Calculated properties

Task: estimate the r²SCAN with half a core hole result for an O atom (neighbours Zn at 2.14 Å (which has 4 O), In at 2.28 Å (6 O), In at 2.30 Å (6 O), In at 2.33 Å (6 O), In at 2.42 Å (6 O)) in InGaZnO<sub>4</sub> quenched into the amorphous state at 3 K ps⁻¹ (pristine structure from quench run 4, 1 eV line broadening, absolute energy scale set by the measured peak of ZnO) (remark: such values missed their lab check; a learned potential made the glass).
Answer: O K-edge absorption onset at a cross section of 0.25 Mb 531.59 eV, center of gravity of the O K-edge absorption from 528 to 548 eV 537.80 eV, E<sub>peak</sub> (O K-edge XAS, peak 1 of 2) 533.4 eV and absorption peak position E<sub>peak</sub> at the O K edge (peak 2 of 2) 540.0 eV

Q: What does r²SCAN with half a core hole give for an O atom (neighbours Ga at 1.79 Å (which has 4 O), Zn at 2.03 Å (4 O), In at 2.06 Å (5 O); 2.32 Å from the defect) at an O vacancy (charge +2; the missing O was bonded to 2 In, 1 Ga and 1 Zn; nearest metals Ga at 2.1 Å, In at 2.4 Å, In at 2.5 Å, Zn at 2.7 Å and In at 3.0 Å) in amorphous mixed oxide of indium, gallium and zinc in the atomic proportions 4:2:3 (broadened by 1 eV, energy scale aligned to the experimental peak of ZnO) (remark: such values missed their lab check; a learned potential made the glass)?
A: The O K-edge absorption onset at a cross section of 0.25 Mb is 531.85 eV, the center of gravity of the O K-edge absorption from 528 to 548 eV is 538.75 eV, the E<sub>peak</sub> (O K-edge XAS, peak 1 of 2) is 535.3 eV and the absorption peak position E<sub>peak</sub> at the O K edge (peak 2 of 2) is 543.3 eV.

Task: estimate the LAK with a full core hole on r²SCAN geometries result for an O atom (neighbours Ga at 1.83 Å (which has 4 O), Ga at 1.92 Å (5 O), Ga at 1.99 Å (3 O); 3.23 Å from the defect) at an O vacancy (charge 0; the missing O was bonded to 3 Ga; nearest metals Ga at 1.6 Å, Ga at 1.6 Å, Ga at 3.0 Å, Ga at 3.1 Å and Ga at 3.8 Å) in amorphous form of Ga<sub>2</sub>O<sub>3</sub> (broadened by 1 eV, energy scale aligned to the experimental peak of ZnO) (remark: such values missed their lab check; a learned potential made the glass).
Answer: O K-edge absorption onset at a cross section of 0.25 Mb 532.68 eV, center of gravity of the O K-edge absorption from 528 to 548 eV 538.35 eV, E<sub>peak</sub> (O K-edge XAS, peak 1 of 3) 534.5 eV, absorption peak position E<sub>peak</sub> at the O K edge (peak 2 of 3) 536.4 eV and O K-edge photoabsorption peak location (no. 3 of 3) 540.9 eV

Task: estimate the r²SCAN with half a core hole result for an O atom (neighbours Ga at 1.83 Å (which has 4 O), Zn at 1.98 Å (4 O), In at 2.16 Å (5 O), In at 2.57 Å (5 O); 3.87 Å from the defect) at an O vacancy (charge +2; the missing O was bonded to 3 In and 1 Zn; nearest metals Zn at 1.9 Å, In at 2.3 Å, In at 2.4 Å, In at 2.6 Å and In at 3.4 Å) in amorphous In-Ga-Zn oxide (In:Ga:Zn = 3:1:2) (1 eV broadening, energy scale calibrated to ZnO's measured peak) (remark: such values missed their lab check; a learned potential made the glass; includes a lasting rearrangement of the glass).
Answer: O K-edge absorption onset at a cross section of 0.25 Mb 531.79 eV, center of gravity of the O K-edge absorption from 528 to 548 eV 538.75 eV, E<sub>peak</sub> (O K-edge XAS, peak 1 of 4) 535.4 eV, absorption peak position E<sub>peak</sub> at the O K edge (peak 2 of 4) 537.8 eV, O K-edge photoabsorption peak location (no. 3 of 4) 541.2 eV and photon energy of the 4th of 4 absorption maxima at the oxygen K edge 547.2 eV

Task: estimate the r²SCAN with half a core hole result for an O atom (neighbours Zn at 1.97 Å (which has 4 O), In at 2.17 Å (6 O), In at 2.17 Å (6 O), In at 2.22 Å (5 O)) in amorphous In-Zn oxide (In:Zn = 1:1) (defect-free, quenched sample 3, 1 eV broadening, energy scale calibrated to ZnO's measured peak) (remark: such values missed their lab check; a learned potential made the glass).
Answer: O K-edge absorption onset at a cross section of 0.25 Mb 531.56 eV, center of gravity of the O K-edge absorption from 528 to 548 eV 538.66 eV, E<sub>peak</sub> (O K-edge XAS, peak 1 of 3) 533.8 eV, absorption peak position E<sub>peak</sub> at the O K edge (peak 2 of 3) 538.7 eV and O K-edge photoabsorption peak location (no. 3 of 3) 546.9 eV

Q: What does LAK with a full core hole on r²SCAN geometries give for an O atom (neighbours Ga at 1.90 Å (which has 5 O), Zn at 1.91 Å (4 O), Zn at 2.12 Å (5 O), In at 2.16 Å (6 O)) in amorphous In-Ga-Zn oxide (In:Ga:Zn = 3:1:1) (defect-free, quenched sample 1, 1 eV broadening, energy scale calibrated to ZnO's measured peak) (remark: such values missed their lab check; a learned potential made the glass)?
A: The O K-edge absorption onset at a cross section of 0.25 Mb is 532.55 eV, the center of gravity of the O K-edge absorption from 528 to 548 eV is 538.37 eV, the E<sub>peak</sub> (O K-edge XAS, peak 1 of 2) is 535.6 eV and the absorption peak position E<sub>peak</sub> at the O K edge (peak 2 of 2) is 539.9 eV.

Q: What does r²SCAN with half a core hole give for an O atom (neighbours Ga at 1.80 Å (which has 4 O), In at 2.14 Å (6 O), In at 2.22 Å (6 O)) in amorphous In-Ga-O with In:Ga = 1:1 (pristine structure from quench run 4, 1 eV line broadening, absolute energy scale set by the measured peak of ZnO) (remark: such values missed their lab check; a learned potential made the glass)?
A: The O K-edge absorption onset at a cross section of 0.25 Mb is 531.92 eV, the center of gravity of the O K-edge absorption from 528 to 548 eV is 538.89 eV, the E<sub>peak</sub> (O K-edge XAS, peak 1 of 4) is 534.0 eV, the absorption peak position E<sub>peak</sub> at the O K edge (peak 2 of 4) is 535.9 eV, the O K-edge photoabsorption peak location (no. 3 of 4) is 540.4 eV and the photon energy of the 4th of 4 absorption maxima at the oxygen K edge is 546.1 eV.

Q: What does LAK with a full core hole on r²SCAN geometries give for an O atom (neighbours In at 2.23 Å (which has 6 O), In at 2.24 Å (6 O), In at 2.25 Å (6 O)) in amorphous form of In<sub>2</sub>O<sub>3</sub> (pristine structure from quench run 4, 1 eV line broadening, absolute energy scale set by the measured peak of ZnO) (remark: such values missed their lab check; a learned potential made the glass)?
A: The O K-edge absorption onset at a cross section of 0.25 Mb is 530.92 eV, the center of gravity of the O K-edge absorption from 528 to 548 eV is 537.59 eV, the E<sub>peak</sub> (O K-edge XAS, peak 1 of 4) is 532.4 eV, the absorption peak position E<sub>peak</sub> at the O K edge (peak 2 of 4) is 536.1 eV, the O K-edge photoabsorption peak location (no. 3 of 4) is 538.1 eV and the photon energy of the 4th of 4 absorption maxima at the oxygen K edge is 544.4 eV.

Q: What does r²SCAN with half a core hole give for an O atom (neighbours Ga at 1.90 Å (which has 4 O), Zn at 1.99 Å (4 O), Zn at 2.05 Å (5 O), Zn at 2.21 Å (4 O)) in amorphous In-Ga-Zn oxide (In:Ga:Zn = 1:3:6) (defect-free, quenched sample 3, 1 eV broadening, energy scale calibrated to ZnO's measured peak) (remark: such values missed their lab check; a learned potential made the glass)?
A: The O K-edge absorption onset at a cross section of 0.25 Mb is 532.20 eV, the center of gravity of the O K-edge absorption from 528 to 548 eV is 538.92 eV, the E<sub>peak</sub> (O K-edge XAS, peak 1 of 4) is 534.8 eV, the absorption peak position E<sub>peak</sub> at the O K edge (peak 2 of 4) is 539.0 eV, the O K-edge photoabsorption peak location (no. 3 of 4) is 542.2 eV and the photon energy of the 4th of 4 absorption maxima at the oxygen K edge is 544.8 eV.

Q: What does LAK with a full core hole on r²SCAN geometries give for an O atom (neighbours Zn at 1.97 Å (which has 4 O), Zn at 2.03 Å (4 O), In at 2.14 Å (5 O), In at 2.19 Å (5 O)) in amorphous mixed oxide of indium, gallium and zinc in the atomic proportions 5:1:3 (pristine structure from quench run 3, 1 eV line broadening, absolute energy scale set by the measured peak of ZnO) (remark: such values missed their lab check; a learned potential made the glass)?
A: The O K-edge absorption onset at a cross section of 0.25 Mb is 531.77 eV, the center of gravity of the O K-edge absorption from 528 to 548 eV is 538.52 eV, the E<sub>peak</sub> (O K-edge XAS, peak 1 of 3) is 533.3 eV, the absorption peak position E<sub>peak</sub> at the O K edge (peak 2 of 3) is 538.3 eV and the O K-edge photoabsorption peak location (no. 3 of 3) is 545.8 eV.

Q: What does r²SCAN with half a core hole give for the mean spectrum of 32 random O atoms in amorphous In-Zn-O with In:Zn = 1:3 (pristine, broadened by 1 eV, energies aligned to the experimental peak of ZnO) (remark: such values missed their lab check; a learned potential made the glass)?
A: The O K-edge absorption onset at a cross section of 0.25 Mb is 531.63 eV, the center of gravity of the O K-edge absorption from 528 to 548 eV is 538.66 eV and the O K-edge absorption peak energy (single peak) is 534.7 eV.

Q: What does r²SCAN with half a core hole give for an O atom (neighbours In at 2.16 Å (which has 5 O), In at 2.18 Å (5 O), In at 2.29 Å (6 O), In at 2.32 Å (7 O)) in amorphous mixed oxide of indium, gallium and zinc in the atomic proportions 10:1:1 (pristine structure from quench run 2, 1 eV line broadening, absolute energy scale set by the measured peak of ZnO) (remark: such values missed their lab check; a learned potential made the glass)?
A: The O K-edge absorption onset at a cross section of 0.25 Mb is 531.50 eV, the center of gravity of the O K-edge absorption from 528 to 548 eV is 537.89 eV, the E<sub>peak</sub> (O K-edge XAS, peak 1 of 2) is 533.6 eV and the absorption peak position E<sub>peak</sub> at the O K edge (peak 2 of 2) is 537.6 eV.

Task: estimate the LAK with a full core hole on r²SCAN geometries result for an O atom (neighbours Ga at 1.82 Å (which has 4 O), Zn at 1.96 Å (4 O), Zn at 1.98 Å (4 O)) in amorphous In-Ga-Zn oxide (In:Ga:Zn = 1:1:4) (defect-free, quenched sample 1, 1 eV broadening, energy scale calibrated to ZnO's measured peak) (remark: such values missed their lab check; a learned potential made the glass).
Answer: O K-edge absorption onset at a cross section of 0.25 Mb 532.15 eV, center of gravity of the O K-edge absorption from 528 to 548 eV 538.36 eV, E<sub>peak</sub> (O K-edge XAS, peak 1 of 3) 534.3 eV, absorption peak position E<sub>peak</sub> at the O K edge (peak 2 of 3) 537.3 eV and O K-edge photoabsorption peak location (no. 3 of 3) 543.4 eV

Q: What does LAK with a full core hole on r²SCAN geometries give for an O atom (neighbours Ga at 1.87 Å (which has 4 O), Ga at 1.97 Å (4 O), Zn at 2.05 Å (6 O), Zn at 2.06 Å (4 O)) in amorphous In-Ga-Zn oxide (In:Ga:Zn = 2:1:2) (defect-free, quenched sample 3, 1 eV broadening, energy scale calibrated to ZnO's measured peak) (remark: such values missed their lab check; a learned potential made the glass)?
A: The O K-edge absorption onset at a cross section of 0.25 Mb is 533.24 eV, the center of gravity of the O K-edge absorption from 528 to 548 eV is 538.66 eV, the E<sub>peak</sub> (O K-edge XAS, peak 1 of 3) is 535.4 eV, the absorption peak position E<sub>peak</sub> at the O K edge (peak 2 of 3) is 538.9 eV and the O K-edge photoabsorption peak location (no. 3 of 3) is 546.1 eV.

Q: What does LAK with a full core hole on r²SCAN geometries give for the mean spectrum of 8 random O atoms in amorphous mixed oxide of indium, gallium and zinc in the atomic proportions 2:1:1 (pristine structure from quench run 1, 1 eV line broadening, absolute energy scale set by the measured peak of ZnO) (remark: such values missed their lab check; a learned potential made the glass)?
A: The O K-edge absorption onset at a cross section of 0.25 Mb is 531.63 eV, the center of gravity of the O K-edge absorption from 528 to 548 eV is 538.33 eV, the E<sub>peak</sub> (O K-edge XAS, peak 1 of 2) is 534.3 eV and the absorption peak position E<sub>peak</sub> at the O K edge (peak 2 of 2) is 537.8 eV.

Task: estimate the LAK with a full core hole on r²SCAN geometries result for an O atom (neighbours Zn at 1.95 Å (which has 4 O), Zn at 1.96 Å (4 O), Zn at 1.98 Å (4 O), In at 2.30 Å (5 O)) in amorphous mixed oxide of indium, gallium and zinc in the atomic proportions 5:1:6 (pristine structure from quench run 4, 1 eV line broadening, absolute energy scale set by the measured peak of ZnO) (remark: such values missed their lab check; a learned potential made the glass).
Answer: O K-edge absorption onset at a cross section of 0.25 Mb 532.01 eV, center of gravity of the O K-edge absorption from 528 to 548 eV 538.27 eV, E<sub>peak</sub> (O K-edge XAS, peak 1 of 2) 535.2 eV and absorption peak position E<sub>peak</sub> at the O K edge (peak 2 of 2) 545.1 eV

Q: What does r²SCAN with half a core hole give for an O atom (neighbours Ga at 1.85 Å (which has 4 O), Ga at 1.86 Å (4 O), Ga at 2.01 Å (6 O)) in amorphous mixed oxide of indium, gallium and zinc in the atomic proportions 1:2:1 (pristine structure from quench run 3, 1 eV line broadening, absolute energy scale set by the measured peak of ZnO) (remark: such values missed their lab check; a learned potential made the glass)?
A: The O K-edge absorption onset at a cross section of 0.25 Mb is 532.45 eV, the center of gravity of the O K-edge absorption from 528 to 548 eV is 539.28 eV, the E<sub>peak</sub> (O K-edge XAS, peak 1 of 2) is 535.8 eV and the absorption peak position E<sub>peak</sub> at the O K edge (peak 2 of 2) is 541.8 eV.

Task: estimate the LAK with a full core hole on r²SCAN geometries result for an O atom (neighbours Ga at 1.82 Å (which has 4 O), In at 2.19 Å (6 O), In at 2.31 Å (6 O), In at 2.41 Å (6 O)) in amorphous In-Ga-O with In:Ga = 3:1 (pristine structure from quench run 3, 1 eV line broadening, absolute energy scale set by the measured peak of ZnO) (remark: such values missed their lab check; a learned potential made the glass).
Answer: O K-edge absorption onset at a cross section of 0.25 Mb 532.24 eV, center of gravity of the O K-edge absorption from 528 to 548 eV 538.07 eV, E<sub>peak</sub> (O K-edge XAS, peak 1 of 4) 534.0 eV, absorption peak position E<sub>peak</sub> at the O K edge (peak 2 of 4) 536.2 eV, O K-edge photoabsorption peak location (no. 3 of 4) 538.8 eV and photon energy of the 4th of 4 absorption maxima at the oxygen K edge 541.2 eV

Task: estimate the r²SCAN with a full core hole result for an O atom (neighbours Zn at 1.91 Å (which has 4 O), In at 2.05 Å (5 O), In at 2.26 Å (6 O)) in amorphous mixed oxide of indium, gallium and zinc in the atomic proportions 1:1:2 (pristine structure from quench run 1, 1 eV line broadening, absolute energy scale set by the measured peak of ZnO) (remark: such values missed their lab check; a learned potential made the glass).
Answer: O K-edge absorption onset at a cross section of 0.25 Mb 531.05 eV, center of gravity of the O K-edge absorption from 528 to 548 eV 538.26 eV, E<sub>peak</sub> (O K-edge XAS, peak 1 of 4) 533.2 eV, absorption peak position E<sub>peak</sub> at the O K edge (peak 2 of 4) 536.2 eV, O K-edge photoabsorption peak location (no. 3 of 4) 538.7 eV and photon energy of the 4th of 4 absorption maxima at the oxygen K edge 546.8 eV